{"formula": "amorphous form of In2O3", "case": "O atom (neighbours In at 2.12 Å (which has 6 O), In at 2.13 Å (5 O), In at 2.17 Å (6 O), In at 2.17 Å (6 O)), pristine structure from quench run 6", "xc": "r²SCAN ΔSCF", "remark": "not checked against measurements; a learned potential made the glass", "O 1s core-level binding energy shift relative to the O average in the defect-free film [eV]": 0.01}
{"formula": "α-cristobalite SiO2(101) surface with 4.9 single silanol groups per nm²", "case": "O atom (in C4H10AlO3; bonded to 2 O) of the adsorbed product of the step O-AlEt2* + O3 → O-AlEt(CH2CH2-OOOH)* (earlier: AlEt3 monomer binds at O-H and loses Et as C2H6), surface coverage 0.61 nm⁻²", "xc": "r²SCAN ΔSCF on r²SCAN+rVV10 geometries", "remark": "not checked against measurements; the product may have lower forms; less sure, as electrons probably drifted into a level that the hole pulls down", "oxygen 1s core-level binding-energy shift relative to O bonded to 2 O in gaseous O3 [eV]": -7.32, "final-state shift ΔEf of the O 1s level relative to O bonded to 2 O in gaseous O3 [eV]": -2.31}
{"formula": "amorphous ZrO2/amorphous Al2O3 heterostructure", "case": "O atom (bonded to 4 Zr at 2.18 to 2.44 Å; 4.6 Å from the defect's centre; 5.4 Å into the amorphous ZrO2 from the other interface) at an O vacancy (charge +1; spin moment 1 μB; 5.6 Å into the amorphous ZrO2 from the interface) in a stack", "xc": "r²SCAN ΔSCF on HSE06 geometries", "remark": "atoms' shifts narrowly missed their lab check; one small model of the interface; the mean of any spin-split line; includes a wider rearrangement of the stack", "change in the same atom's O 1s binding energy on introducing the defect [eV]": 0.09}
{"formula": "a-InGaZnO4 cooled at a rate of 3 × 10¹² K/s", "case": "O atom (of a hydroxyl; neighbours Ga at 1.84 Å (which has 4 O), Zn at 2.02 Å (5 O); H at 0.983 Å; 0.98 Å from the defect) at interstitial H (charge +1; as a hydroxyl; nearest metals Ga at 2.4 Å, Zn at 2.5 Å, In at 2.9 Å, Zn at 3.0 Å and Ga at 3.3 Å)", "xc": "LAK ΔSCF on r²SCAN geometries", "remark": "a learned potential made the glass; without the cell's charged background, about 0.2 eV higher per unit of positive charge", "O 1s core-level binding energy shift relative to the O average in the defect-free film [eV]": 1.92}
{"formula": "rhombohedral perovskite lanthanum aluminate", "case": "Sc-for-Al substitution, charge 0, atom: O with 1 Al at 1.84 Å, 1 Sc at 2.03 Å and 4 La at 2.49 to 2.97 Å, 2.0 Å from the defect", "xc": "PBEsol ΔSCF on r²SCAN geometries", "remark": "such values missed their lab check", "EB(O 1s) − EB(O 1s, perfect crystal) [eV]": -0.14}
{"formula": "4H-SiC(1-100) with an overlayer of SiO2", "case": "O atom (bonded to 1 H at 1.00 Å and 1 Si at 1.61 Å with an angle of 112°; bonded to the added H; 2.0 Å into the amorphous SiO2 from the interface) at interstitial H (charge -1; 1.2 Å into the amorphous SiO2 from the interface) in a stack", "xc": "r²SCAN ΔSCF on HSE06 geometries", "remark": "atoms' shifts narrowly missed their lab check; one small model of the interface; its carriers may lie in a trap of the stack's own; the H stays a proton, with its electrons on the stack's own atoms", "oxygen 1s binding energy minus its average over the interior of the amorphous SiO2 lacking the defect [eV]": -2.21}
{"formula": "amorphous SiO2 on (001) β-Ga2O3", "case": "O atom (bonded to 2 Si at 1.60 to 1.64 Å with an angle of 118°; 1.5 Å into the amorphous SiO2 from the interface) in a stack", "xc": "PBEsol ΔSCF on HSE06 geometries", "remark": "atoms' shifts narrowly missed their lab check; one small model of the interface; includes this model's interface dipole", "O 1s core-level shift (CLS) referenced to the mean binding energy within the β-phase Ga2O3 [eV]": 0.79, "initial-state part of the O 1s shift (relative to the mean line inside the β-Ga2O3) [eV]": -0.45, "final-state (screening) part of the O 1s shift (relative to the mean line inside the β-Ga2O3) [eV]": 1.24}
{"formula": "a-InGaZnO (In:Ga:Zn = 2:3:1)", "case": "O atom (neighbours Ga at 1.80 Å (which has 4 O), Ga at 1.95 Å (5 O), In at 2.14 Å (5 O); 2.65 Å from the defect) at interstitial H (charge -1; as H on metal; nearest metals In at 1.9 Å, In at 1.9 Å, In at 2.8 Å, Ga at 3.0 Å and Ga at 3.1 Å)", "xc": "r²SCAN ΔSCF", "remark": "not checked against measurements; a learned potential made the glass; usually not the lowest form at this charge; includes a lasting rearrangement of the glass; without the cell's charged background, about 0.2 eV higher per unit of positive charge", "O 1s core-level binding energy shift relative to the O average in the defect-free film [eV]": -1.00}